| Formula | Space group | Theory | Remark | Energy of mixing from InGaAs2 and InGaP2 in the Amm2 structure [meV/atom] |
|---|---|---|---|---|
| monoclinic ordered In0.5Ga0.5As0.125P0.875 | Pm, no. 6 | LDA | doubtful: it includes the strain energy of another functional's geometry | 1.181 |
| orthorhombic ordered In0.5Ga0.5As0.375P0.625 | Amm2, no. 38 | PBE0+D3(BJ) | doubtful: it includes the strain energy of another functional's geometry | 3.737 |